Crystal & Symmetry & Case & Functional & Surface formation energy [J/m^2] \\
\hline
GaIn2Na & P4/mmm, tetragonal & (111) slab & PBEsol & 0.42 \\
Mg3Se2Te & Immm, orthorhombic & (001) slab & r²SCAN+rVV10 & 0.46 \\
MgPdAu4 & C2/m & (100) surface & r2SCAN & 0.97 \\
Ge6Mn6Sc & P6/mmm, hexagonal & (10-11) slab & r2SCAN & 1.47 \\